DFT results

With HSE06, we obtain for a (110)-oriented film of SnPd2Y (thickness ≈ 7 Å, Au substituted for the outermost Pd) a calculated band gap E_g of 0.00 eV.
Calculations on hexagonal Ca9TeSe2C9 (space group P-62m) with rSCAN yield an energy at which optical absorption first reaches 10 per micrometre of 2.252 eV, an optical reflectance for 589 nm light of 26.16 %, a n(589 nm) of 3.092, an absorption index k at 589 nm of 0.064, a n(193 nm) of 2.078 and an absorption index k at 193 nm of 1.617.